Calculated properties

When PtNiFeTi (space group Pmmm, No. 47) is calculated with r²SCAN, the PDOS(E$_{F}$) of titanium 3d orbitals per eV per atom of Ti is 0.38, the PDOS(E$_{F}$) of iron 3d orbitals per eV per atom of Fe is 0.49, the PDOS(E$_{F}$) of nickel 3d orbitals per eV per atom of Ni is 0.26 and the PDOS(E$_{F}$) of platinum 5d orbitals per eV per atom of Pt is 0.087.